Computed values

Within r²SCAN+rVV10, a single Rh atom adsorbed on Cu(111) (remark: this method missed its lab check on metal adatoms; functionals disagree on its spin) is found to have an E_ads (vs. isolated atom, negative = bound) of -3.467 eV.
Within RPBE, a single Ir atom adsorbed on W(110) (remark: the same calculation in r2SCAN+rVV10 missed its lab check on metal adatoms) is found to have an E_ads (vs. isolated atom, negative = bound) of -7.085 eV.
a single Mn adatom on Ru(0001), with a full layer of H in fcc hollows was studied in rev-vdW-DF2 (remark: the same calculation in r2SCAN+rVV10 missed its lab check on metal adatoms), where its E_ads (vs. isolated atom, negative = bound) equals -2.567 eV.
Within RPBE, a single Ir atom adsorbed on Ta(110) (remark: the same calculation in r2SCAN+rVV10 missed its lab check on metal adatoms) is found to have an E_ads (vs. isolated atom, negative = bound) of -7.631 eV.
a single Ir adatom on Ir(111) with 25% of the surface-layer atoms replaced by Sn was studied in r²SCAN+rVV10 (remark: this method missed its lab check on metal adatoms; the program warned about an electronic state; the added element's arrangement is assumed), where its E_ads (vs. isolated atom, negative = bound) equals -5.007 eV.
Within DFT-PBEsol, a single Mo adatom on Mo(110) under 1.5% biaxial tensile strain (remark: the same calculation in r2SCAN+rVV10 missed its lab check on metal adatoms) is found to have an E_ads (vs. isolated atom, negative = bound) of -5.945 eV.